Calculated properties

- Mo2Hg2O7 [#13], tungsten on the molybdenum site, 1 in 8: GGA-PBEsol (remark: doubtful: the cell isn't fully relaxed) theoretical widest gap near the Fermi level 2.039 eV, theoretical gap between filled and empty levels 2.039 eV